{"compound": "monoclinic RuCoGeSi", "space_group": "#4", "method": "SevenNet-l3i5 (machine-learned potential)", "lowest zone-center optical phonon frequency (negative if imaginary) [cm⁻¹]": 106.9}
{"compound": "TiIrO4", "space_group": "Cmmm", "system": "(010) surface, 13.0 Å film", "method": "LDA", "average DOS within approximately ±0.2 eV of the Fermi level [states/eV per atom]": 0.487}
{"compound": "tetragonal ordered NaReAs0.5P0.5", "space_group": "#99", "system": "neutral Re_Na (next to 4 As, 4 Na, 1 P and 4 Re), biaxially strained by +3% in the (001) plane, cell of 24 atoms", "method": "PBE", "average nearest-neighbor outward relaxation at the defect site [Å]": -0.045, "maximum displacement of a host atom from its unrelaxed position [Å]": 0.453}
{"compound": "B4 magnesium oxide", "system": "neutral H_i, 36-atom simulation cell, O-rich chemical potentials", "method": "PBEsol", "defect formation energy [eV]": 2.50}